Calculated properties

Within PET-OMat-S (machine-learned potential), N substituting for S (next to 3 Nb) in NbMoS4 in P-6m2 (1 in 16) (remark: doubtful: it includes the strain energy of another functional's geometry) is found to have a substitution energy E_sub of 1.14 eV. Within DFT-LDA, substitutional nitrogen on the oxygen site (site 3 of 4) in Mg3ZnO4 in Pmm2 (1/16 substitution) (remark: doubtful: it includes the strain energy of another functional's geometry) is found to have a substitution energy E_sub of 5.51 eV. Within DFT (PBEsol), substitutional aluminum on the cadmium site in Mg2CdZnTe4 in P3m1 (1/4 substitution) is found to have a substitution energy E_sub of 0.97 eV. Substitutional lead on the copper site (site 1 of 2) in Cu2InAlS4 in I-4 (1/8 substitution) was studied in DFT (PBE), where its substitution energy E_sub equals 1.88 eV. Nb substituting for Hf in HfTiN in Cmmm (1 in 8) was studied in DFT (r2SCAN) (remark: doubtful: it includes the strain energy of another functional's geometry), where its substitution energy E_sub equals 0.58 eV. Within r2SCAN+SOC, substitutional cadmium on the indium site in Ti2InC MAX phase (1/8 substitution) (remark: doubtful: it includes the strain energy of another functional's geometry) is found to have a substitution energy E_sub of 0.61 eV. Substitutional antimony on the germanium site (site 3 of 3) in SnSi5Ge6 in P31m (1/18 substitution) was studied in vdW-DF-cx (remark: doubtful: it includes the strain energy of another functional's geometry), where its substitution energy E_sub equals 0.75 eV. Substitutional nitrogen on the oxygen site in MgO in R-3m (biaxial ε∥ = -2.4% on (111), doping level 1/16) was studied in DFT (PBE), where its substitution energy E_sub equals 6.07 eV. Ta substituting for W in WMoSe4 in P-6m2 (1 in 4) was studied in r2SCAN+D3(BJ), where its substitution energy E_sub equals -0.82 eV. Within DFT (r2SCAN), substitutional bismuth on the antimony site (next to 2 Se and 4 Te) in Sb4SeTe5 in P-1 (1/12 substitution) is found to have a substitution energy E_sub of -0.35 eV. Within DFT (PBEsol), C substituting for N (site 1 of 2) in beta-Si3N4 in P63/m (1 in 16) (remark: doubtful: it includes the strain energy of another functional's geometry) is found to have a substitution energy E_sub of 3.81 eV. Within DFT (PBEsol), Zn substituting for In in In in I4/mmm (1 in 27) is found to have a substitution energy E_sub of 0.44 eV. Substitutional magnesium on the aluminum site (site 1 of 2) in InAl2As3 in P3m1 (-1% (0001) biaxial strain ({111} of the parent cubic lattice), 1 out of 8 replaced) was studied in AM05 (remark: doubtful: it includes the strain energy of another functional's geometry), where its substitution energy E_sub equals 0.60 eV. Substitutional tin on the indium site in LaCu2InO4 in P-1 (1/4 substitution) was studied in MACE-MPA-0 (machine-learned potential), where its substitution energy E_sub equals 0.06 eV. Substitutional bismuth on the niobium site in TaNbC2 in P-3m1 (1/8 substitution) was studied in DFT (PBE), where its substitution energy E_sub equals 6.38 eV. Substitutional bromine on the sulfur site (next to 3 Mo) in WMoS2Se2 in P3m1 (1/8 substitution) was studied in PBE+D3(BJ), where its substitution energy E_sub equals 1.41 eV. Within PW91, P substituting for Se in PdSe2 in Pa-3 (1 in 16) (remark: doubtful: it includes the strain energy of another functional's geometry) is found to have a substitution energy E_sub of -0.14 eV. Substitutional aluminum on the indium site in InAu2Bi in P-6m2 (1/8 substitution) was studied in DFT (r2SCAN) (remark: doubtful), where its substitution energy E_sub equals 0.26 eV. Substitutional phosphorus on the carbon site (next to 2 Mo, 3 Ta and 1 W) in Ta2WMoC4 in C2 (1/12 substitution) was studied in DFT (r2SCAN), where its substitution energy E_sub equals 0.01 eV. Within DFT (PBE), substitutional antimony on the tin site in columbite-type SnO2 (1/8 substitution) (remark: doubtful) is found to have a substitution energy E_sub of 1.23 eV. Substitutional aluminum on the germanium site (site 3 of 3) in Ge3Si3N8 in Pm (1/6 substitution) was studied in DFT (PBE), where its substitution energy E_sub equals -1.20 eV. Substitutional zirconium on the aluminum site (site 1 of 3) in InAl3O6 in R3 (1/12 substitution) was studied in DFT (PBE), where its substitution energy E_sub equals 0.99 eV. Within vdW-DF-cx, substitutional zinc on the manganese site in NaMnO2 in P2/c (1/8 substitution) (remark: doubtful: it includes the strain energy of another functional's geometry) is found to have a substitution energy E_sub of 1.28 eV. Substitutional mercury on the boron site in zinc-blende BP in F-43m (1/27 substitution) was studied in DFT (PBEsol), where its substitution energy E_sub equals 5.37 eV.